First-principles data

TiTaN2 [#141], O hopping between interstitial positions, kick-out path with O replacing lattice N, fastest axis [001], O2 pressure of 1 bar, dilute limit, compound formation neglected / PBEsol + harmonic transition-state theory on rescaled r2SCAN geometries and vibrations (remark: not checked against measurements; the real crystal is probably full of vacancies, unlike this ideal one; one saddle of the network is mostly a move of host atoms, with an assumed prefactor) / log10 of the permeability in atoms/(m s) (100 °C) -22.9 / log10 of the permeability in atoms/(m s) (400 °C) -4.9 / log10 of the permeability in atoms/(m s) (800 °C) 3.5